Relaxed structures from a DFT study of these cases:
- solid Y(C12H19N2)3 (C12H19N2 has SMILES CC(C)N=C(C#CC1CC1)[N-]C(C)C); molecular crystal, hypothetical packing copied from the Ho analogue, an ordered model of a disordered crystal
- gaseous Y(C12H19N2)3 (C12H19N2 has SMILES CC(C)N=C(C#CC1CC1)[N-]C(C)C); hypothetical packing copied from the Ho analogue, an ordered model of a disordered crystal

They can include metastable forms, forms that only their symmetry keeps from distorting, and reference structures, such as a clean host or a free molecule. Many lattices were held, and may come from another functional.

The crystal (Y(C12H19N2)3), relaxed in rev-vdW-DF2 with the lattice free:
{"group": "P-1", "cell": {"a": 9.672, "b": 12.929, "c": 16.824, "alpha": 101.28, "beta": 104.27, "gamma": 108.4}, "sites": [["C", "2i", 0.0234, 0.7992, 0.4858], ["C", "2i", 0.0423, 0.2179, 0.8593], ["C", "2i", 0.0688, 0.8726, 0.1694], ["C", "2i", 0.0831, 0.2774, 0.1761], ["C", "2i", 0.1038, 0.205, 0.581], ["C", "2i", 0.135, 0.2721, 0.3291], ["C", "2i", 0.136, 0.8031, 0.5404], ["C", "2i", 0.1372, 0.2765, 0.6723], ["C", "2i", 0.1487, 0.5831, 0.1183], ["C", "2i", 0.1594, 0.5713, 0.7309], ["C", "2i", 0.1683, 0.3259, 0.8875], ["C", "2i", 0.1874, 0.0448, 0.4207], ["C", "2i", 0.1997, 0.3297, 0.2678], ["C", "2i", 0.2038, 0.9774, 0.2069], ["C", "2i", 0.2078, 0.6537, 0.2104], ["C", "2i", 0.2101, 0.9892, 0.0651], ["C", "2i", 0.2193, 0.967, 0.3525], ["C", "2i", 0.2253, 0.5483, 0.5013], ["C", "2i", 0.2462, 0.3157, 0.6249], ["C", "2i", 0.2513, 0.09, 0.0287], ["C", "2i", 0.2563, 0.9603, 0.8023], ["C", "2i", 0.2585, 0.9543, 0.7111], ["C", "2i", 0.2702, 0.9, 0.0293], ["C", "2i", 0.2729, 0.379, 0.9808], ["C", "2i", 0.2747, 0.8097, 0.601], ["C", "2i", 0.303, 0.6677, 0.4941], ["C", "2i", 0.3153, 0.5877, 0.7931], ["C", "2i", 0.3216, 0.6276, 0.1689], ["C", "2i", 0.3338, 0.6469, 0.8857], ["C", "2i", 0.3346, 0.333, 0.9143], ["C", "2i", 0.3476, 0.9301, 0.3951], ["C", "2i", 0.3501, 0.0728, 0.7068], ["C", "2i", 0.383, 0.5473, 0.1934], ["C", "2i", 0.4239, 0.4736, 0.2144], ["C", "2i", 0.4357, 0.6727, 0.4589], ["C", "2i", 0.4454, 0.3782, 0.2396], ["H", "2i", 0.0256, 0.7104, 0.8266], ["H", "2i", 0.0271, 0.2825, 0.3312], ["H", "2i", 0.057, 0.185, 0.1544], ["H", "2i", 0.0607, 0.3214, 0.6804], ["H", "2i", 0.0629, 0.5265, 0.7514], ["H", "2i", 0.0824, 0.9478, 0.0448], ["H", "2i", 0.084, 0.4913, 0.1021], ["H", "2i", 0.0847, 0.0623, 0.3928], ["H", "2i", 0.1107, 0.1801, 0.3077], ["H", "2i", 0.1125, 0.89, 0.318], ["H", "2i", 0.1151, 0.6227, 0.069], ["H", "2i", 0.1254, 0.1262, 0.5747], ["H", "2i", 0.1296, 0.3168, 0.131], ["H", "2i", 0.1321, 0.5453, 0.5286], ["H", "2i", 0.1379, 0.9254, 0.6679], ["H", "2i", 0.1413, 0.5222, 0.6653], ["H", "2i", 0.1472, 0.3861, 0.853], ["H", "2i", 0.1562, 0.6553, 0.7287], ["H", "2i", 0.1688, 0.0045, 0.4712], ["H", "2i", 0.1721, 0.241, 0.7239], ["H", "2i", 0.1758, 0.4831, 0.4381], ["H", "2i", 0.1849, 0.6113, 0.2586], ["H", "2i", 0.1941, 0.8753, 0.8065], ["H", "2i", 0.1986, 0.0171, 0.8221], ["H", "2i", 0.1994, 0.062, 0.9583], ["H", "2i", 0.2096, 0.1543, 0.0556], ["H", "2i", 0.2134, 0.7411, 0.2239], ["H", "2i", 0.2157, 0.6857, 0.4484], ["H", "2i", 0.2185, 0.3078, 0.3948], ["H", "2i", 0.2192, 0.8666, 0.9588], ["H", "2i", 0.2211, 0.422, 0.2891], ["H", "2i", 0.2382, 0.5987, 0.9055], ["H", "2i", 0.2412, 0.8276, 0.056], ["H", "2i", 0.2467, 0.3884, 0.6012], ["H", "2i", 0.2484, 0.3308, 0.0255], ["H", "2i", 0.2866, 0.1271, 0.4508], ["H", "2i", 0.3042, 0.1359, 0.7311], ["H", "2i", 0.3115, 0.5267, 0.544], ["H", "2i", 0.3117, 0.4714, 0.0068], ["H", "2i", 0.3177, 0.8883, 0.4431], ["H", "2i", 0.3204, 0.5025, 0.7901], ["H", "2i", 0.3336, 0.7333, 0.8915], ["H", "2i", 0.3464, 0.0709, 0.6405], ["H", "2i", 0.3505, 0.2529, 0.9133], ["H", "2i", 0.3573, 0.3069, 0.6434], ["H", "2i", 0.3678, 0.8704, 0.3473], ["H", "2i", 0.3752, 0.9939, 0.8479], ["H", "2i", 0.3778, 0.1312, 0.0456], ["H", "2i", 0.3951, 0.6057, 0.3971], ["H", "2i", 0.397, 0.9385, 0.0463], ["H", "2i", 0.3973, 0.698, 0.1535], ["H", "2i", 0.4148, 0.3933, 0.8934], ["H", "2i", 0.4437, 0.655, 0.9307], ["H", "2i", 0.4564, 0.0055, 0.4275], ["H", "2i", 0.4723, 0.1013, 0.7467], ["H", "2i", 0.4726, 0.3411, 0.4957], ["H", "2i", 0.4863, 0.7563, 0.4489], ["N", "2i", 0.2657, 0.0261, 0.2922], ["N", "2i", 0.2741, 0.0317, 0.1586], ["N", "2i", 0.3263, 0.8737, 0.6836], ["N", "2i", 0.3442, 0.3152, 0.2707], ["N", "2i", 0.3603, 0.7528, 0.5779], ["N", "2i", 0.4386, 0.6547, 0.7669], ["Y", "2i", 0.4618, 0.1818, 0.2803]]}

A free molecule (36 C, 57 H, 6 N and 1 Y atoms), relaxed in rev-vdW-DF2:
100
pbc="F F F"
H 0.191 2.656 4.23
H -1.02 1.569 3.488
H -0.054 2.65 2.459
H 3.208 0.757 2.984
H 2.687 2.153 3.97
H 2.499 2.192 2.194
H -0.47 -3.829 2.731
H -1.403 -3.916 1.212
H -0.25 -5.217 1.627
H -0.22 -3.516 -1.035
H 1.538 -3.234 -1.067
H 0.899 -4.851 -0.648
H -4.164 -1.474 -0.811
H -2.976 -2.394 0.151
H -4.672 -2.285 0.699
H -2.213 -1.44 2.462
H -3.932 -1.363 2.957
H -2.911 0.102 3.025
H -1.42 3.598 -2.425
H -1.695 5.158 -1.592
H -2.877 3.829 -1.421
H 1.015 3.494 0.464
H 0.628 4.925 -0.531
H 0.871 3.334 -1.307
H 3.641 -1.519 -0.646
H 3.527 -1.788 -2.408
H 4.968 -0.984 -1.721
H 3.187 2.233 -0.824
H 4.753 1.375 -0.752
H 3.403 0.861 0.295
H -0.971 -3.009 -3.462
H -2.516 -2.49 -4.195
H -2.283 -2.381 -2.428
H -2.862 0.174 -2.542
H -3.103 -0.01 -4.308
H -1.953 1.205 -3.675
H 2.097 -4.906 6.566
H 1.306 -4.987 4.905
H 3.561 -4.716 3.803
H 4.369 -4.632 5.455
H -5.167 5.676 3.494
H -3.555 5.491 2.623
H -4.734 5.594 0.392
H -6.354 5.779 1.247
H 3.971 0.656 -7.771
H 4.136 1.106 -5.993
H 4.707 -1.288 -5.427
H 4.547 -1.756 -7.2
H 2.998 -2.634 6.048
H -6.015 3.594 2.408
H 2.173 -0.982 -7.212
H 1.031 0.301 4.123
H 1.654 -3.634 1.402
H -4.395 0.19 1.031
H -1.422 4.042 0.619
H 3.44 0.692 -2.775
H -0.716 -0.778 -4.532
C 2.042 -2.485 4.135
C -4.173 3.137 1.411
C 2.121 -0.506 -5.123
C 1.513 -1.887 3.215
C -3.344 2.388 0.927
C 1.577 -0.391 -4.04
N 0.728 0.101 2.051
N 0.483 -1.925 1.02
N -2.408 0.221 0.337
N -1.195 2.091 -0.16
N 1.732 0.13 -1.673
N -0.286 -0.566 -2.482
C -0.022 2.015 3.359
C 2.444 1.544 3.084
C -0.424 -4.13 1.673
C 0.732 -3.768 -0.54
C -3.854 -1.729 0.214
C -3.12 -0.814 2.452
C -1.806 4.065 -1.503
C 0.457 3.843 -0.42
C 3.873 -1.086 -1.634
C 3.66 1.246 -0.705
C -1.783 -2.268 -3.403
C -2.357 0.192 -3.522
C 2.135 -4.625 5.513
C 3.472 -4.465 4.859
C -4.634 5.339 2.604
C -5.333 5.4 1.282
C 3.911 0.336 -6.731
C 4.25 -1.084 -6.395
C 2.649 -3.222 5.195
C -5.127 4.046 1.959
C 2.789 -0.638 -6.377
C 1.045 0.928 3.209
C 0.684 -3.366 0.934
C -3.503 -0.469 1.006
C -1.033 3.532 -0.288
C 3.177 0.275 -1.781
C -1.23 -0.847 -3.553
C 0.9 -1.229 2.094
C -2.321 1.558 0.354
C 0.998 -0.278 -2.728
Y -0.1 0.018 -0.186

A free molecule (36 C, 57 H, 6 N and 1 Y atoms), relaxed in rev-vdW-DF2:
100
pbc="F F F"
H -0.151 -1.829 -4.624
H -1.354 -1.098 -3.52
H -0.107 -2.189 -2.874
H 2.767 0.244 -3.416
H 2.277 -1.014 -4.587
H 2.372 -1.4 -2.846
H -1.349 4.107 -1.782
H -2.033 3.784 -0.166
H -1.124 5.293 -0.464
H -0.472 3.165 1.78
H 1.291 3.148 1.522
H 0.401 4.7 1.521
H -4.14 0.646 1.67
H -3.218 1.89 0.786
H -4.952 1.653 0.437
H -2.704 1.519 -1.75
H -4.457 1.294 -2.037
H -3.298 0.03 -2.535
H -0.662 -4.231 1.794
H -0.843 -5.606 0.664
H -2.194 -4.462 0.91
H 1.353 -3.166 -1.224
H 1.275 -4.817 -0.548
H 1.423 -3.409 0.542
H 3.455 1.876 0.454
H 3.597 1.84 2.234
H 4.999 1.394 1.22
H 3.535 -1.883 0.016
H 4.948 -0.796 -0.109
H 3.396 -0.334 -0.859
H -0.718 2.12 4.156
H -2.065 1.277 4.975
H -2.115 1.538 3.209
H -2.407 -1.042 2.852
H -2.391 -1.233 4.633
H -1.239 -2.148 3.616
H 0.384 6.149 -5.712
H -0.177 5.829 -3.988
H 2.221 5.803 -3.198
H 2.801 6.122 -4.916
H -4.858 -5.339 -4.215
H -3.17 -5.121 -3.511
H -3.957 -6.062 -1.302
H -5.65 -6.287 -1.991
H 5.247 -1.289 6.942
H 5.177 -1.411 5.107
H 5.28 1.106 4.923
H 5.351 1.245 6.758
H 1.698 4.025 -5.7
H -5.805 -3.838 -2.461
H 3.155 0.073 6.952
H 0.4 0.562 -4.153
H 0.967 3.992 -0.811
H -4.452 -0.647 -0.438
H -0.999 -4.021 -1.256
H 3.896 -0.646 2.159
H -0.082 -0.227 4.694
C 1.048 3.413 -3.752
C -3.911 -3.356 -1.583
C 2.827 -0.062 4.839
C 0.751 2.596 -2.9
C -3.128 -2.633 -0.994
C 2.136 -0.096 3.837
N 0.401 0.339 -2.061
N 0.082 2.089 -0.624
N -2.394 -0.533 -0.01
N -0.91 -2.267 -0.08
N 1.975 -0.197 1.416
N 0.039 0.017 2.607
C -0.3 -1.402 -3.619
C 2.101 -0.618 -3.573
C -1.172 4.217 -0.701
C 0.353 3.641 1.223
C -4.015 1.134 0.692
C -3.522 0.779 -1.761
C -1.099 -4.547 0.833
C 0.962 -3.773 -0.392
C 3.901 1.333 1.305
C 3.854 -0.829 0.013
C -1.453 1.306 4.059
C -1.758 -1.184 3.732
C 0.609 5.721 -4.735
C 2.031 5.706 -4.267
C -4.243 -5.178 -3.329
C -4.71 -5.736 -2.02
C 4.966 -0.822 5.999
C 5.028 0.67 5.89
C 1.38 4.402 -4.725
C -4.804 -4.232 -2.269
C 3.668 -0.018 5.992
C 0.633 -0.21 -3.392
C 0.121 3.505 -0.282
C -3.646 0.112 -0.384
C -0.56 -3.662 -0.3
C 3.425 -0.127 1.299
C -0.748 -0.035 3.83
C 0.405 1.665 -1.86
C -2.149 -1.808 -0.342
C 1.373 -0.093 2.618
Y -0.071 -0.103 0.238
